First-principles data

rev-vdW-DF2 run on clean (2 × 1) Si(001) surface, band of the symmetric Si-H stretch of SiH3 bonded to Ge (one mode per cell) at the reacting site after the step SiH4(g) → SiH3* + H* (at neighbouring atoms of two dimers in one row (bare Si and bare Ge)), 2.4 nm² surface cell (remark: not checked against measurements; the product may have lower forms) finished: integrated IR absorption intensity per cell, polarised along the surface normal = 17 km/mol
DFT-PBEsol run on amorphous SiO2 with 4.1 Si-CH3 per nm², band of the antisymmetric C-H stretch of CH3 bonded to Si (11 modes per cell), 1.5 nm² surface cell (remark: not checked against measurements; one small patch, and a learned potential made the glass) finished: integrated IR absorption intensity per cell, polarised along the surface normal = 4.0 km/mol